Calculated properties

tetragonal NaMgAs(101)/cubic Si(110) heterostructure, fit 3 by r2SCAN+rVV10 with HSE06 band edges => VBO (NaMgAs relative to Si) 0.249 eV, CBO (NaMgAs relative to Si) 0.889 eV
Fe(110) in contact with La₂SiO₅(1̄01) by r2SCAN+rVV10 => vertical distance across the interface 1.97 angstrom
film of cubic Cu₃Au(110) on fcc Au(110), fit 4 by r2SCAN+rVV10 => work of interfacial separation 2.98 J m-2, closest atomic contact across the interface 2.50 angstrom, contact potential -0.675 eV
Os on CdSe(101̄0) by r²SCAN => interface energy 2.09 J m-2
film of face-centered cubic Ag(100) on rhombohedral NaErS₂(101̄4), fit 2 by r2SCAN+rVV10 => closest atomic contact across the interface 2.65 angstrom, interface dipole barrier 0.950 eV
film of orthorhombic YSi(010) on cubic SrZrO₃(110) by r2SCAN+rVV10 (remark: this method failed a lab check: work of separation) => work of interfacial separation 1.38 J m-2
Fm-3m Au(111) on R-3m NiBr2(0001), fit 2 by r2SCAN+rVV10 with HSE06 band edges (remark: this method failed a lab check: a barrier's change between two metals on one substrate) => n-SBH 1.08 eV, p-SBH 2.20 eV
rhombohedral BaNiF₆(101̄0)/monoclinic TaON(100) heterostructure by r2SCAN+rVV10 with HSE06 band edges => VBO (BaNiF₆ relative to TaON) -2.87 eV, CBO (BaNiF₆ relative to TaON) -1.97 eV
tetragonal Ga₂AsP(100) [zincblende (110)]/cubic SrTiO₃(110) heterostructure by r2SCAN+rVV10 with HSE06 band edges => VBO (Ga₂AsP relative to SrTiO₃) 3.17 eV, CBO (Ga₂AsP relative to SrTiO₃) 1.60 eV
I4/mcm W5Si3(101) on Pm-3m NdCd(111) by r2SCAN+rVV10 => work of interfacial separation 3.12 J m-2, closest atomic contact across the interface 2.74 angstrom, contact potential 2.08 eV
hexagonal ZnS(0001)A [4H polytype]/rhombohedral Sb₂Te₃(0001) heterostructure by r2SCAN+rVV10 with HSE06 band edges => VBO (ZnS relative to Sb₂Te₃) -1.89 eV, CBO (ZnS relative to Sb₂Te₃) 1.34 eV
film of orthorhombic Cu₂SnTe₃(101) on cubic CeO₂(111) by r2SCAN+rVV10 (remark: this method failed a lab check: work of separation) => work of interfacial separation 0.671 J m-2
tetragonal LiNi₄Cd₈(100) surface (space group I4/mmm), nonmagnetic calculation by r²SCAN => γ_surf 0.96 J m-2
film of orthorhombic PdSe₂(001) on tetragonal BaCu₂O₂(001) by r2SCAN+rVV10 => work of interfacial separation 0.876 J m-2, closest atomic contact across the interface 2.39 angstrom, interface dipole barrier 1.39 eV
P-3m1 Ta2C(0001) on R-3m Sb2Te3(0001) by r2SCAN+rVV10 (remark: this method failed a lab check: work of separation) => work of interfacial separation 2.39 J m-2
α-ZnAl₂S₄(100)/β-TeO₃(011̄2) heterostructure by r2SCAN+rVV10 with HSE06 band edges => VBO (ZnAl₂S₄ relative to TeO₃) 2.55 eV, CBO (ZnAl₂S₄ relative to TeO₃) 2.82 eV
film of trigonal HfSe₂(0001) on orthorhombic MoO₃(100) by r2SCAN+rVV10 => work of interfacial separation 0.179 J m-2, closest atomic contact across the interface 3.06 angstrom, interface dipole barrier -0.716 eV
Mg on Si(111) by r2SCAN with HSE06 band edges => n-SBH 0.459 eV, p-SBH 0.660 eV [expt.: Mg on Si: Schottky barrier for electrons 0.4 eV (n-type), Schottky barrier for holes 0.56 eV (single crystal, (111) face, p-type, C-V)]
WC on InP(001) by r2SCAN with HSE06 band edges (remark: this method failed a lab check: a barrier's change between two contacts on one III–V crystal; this method failed a lab check: a barrier's change between two nitrides or other such compounds on Si or Ge) => n-SBH 0.544 eV, p-SBH 0.792 eV
I-42d CuAlS2(110) on Pca21 HfO2(110), fit 2 by r2SCAN+rVV10 => work of interfacial separation 1.88 J m-2, closest atomic contact across the interface 1.76 angstrom, interface dipole barrier 2.10 eV
P21/c Pt5Se4(001) on I-42d ZnSnP2(110) by r2SCAN+rVV10 => closest atomic contact across the interface 2.33 angstrom, interface dipole barrier 0.349 eV
film of AlB2-type YSi₂(101̄0) on cubic Ba₂MgWO₆(100) by r2SCAN+rVV10 => closest atomic contact across the interface 1.79 angstrom, interface dipole barrier 0.722 eV
NiAl(110) on LaAlO3(10−14) (rhombohedral perovskite structure) by r2SCAN+rVV10 with HSE06 band edges => n-SBH 1.46 eV
film of rhombohedral AlF₃(011̄2) on monoclinic TaON(100) by r2SCAN+rVV10 => work of interfacial separation 1.74 J m-2, closest atomic contact across the interface 1.92 angstrom, interface dipole barrier 2.10 eV